DFT (r2SCAN) gives PbCdYb [P-62m] an RMS Fermi speed of 0.29 ×10⁶ m/s, a Fermi-level density of states g(E_F) summed over spin of 0.38 per eV per atom, an electron-phonon coupling parameter for transport of 0.23, a phonon energy at 50% of the integrated transport EPC strength λ_tr of 6.8 meV and a ħω_ph at 50% of cumulative ρ(77 K) of 5.6 meV. HSE06 + spin-orbit coupling predicts that holes in C6H6AgBF4N4 [Pc] has an absolute Seebeck coefficient S(T = 900 K) at doping level N = 1e+18 cm⁻³ of 723 uV/K, an absolute Seebeck coefficient S(T = 900 K) at doping level N = 1e+19 cm⁻³ of 524 uV/K, an absolute Seebeck coefficient S(T = 900 K) at doping level N = 1e+20 cm⁻³ of 327 uV/K and an absolute Seebeck coefficient S(T = 900 K) at doping level N = 1e+21 cm⁻³ of 137 uV/K.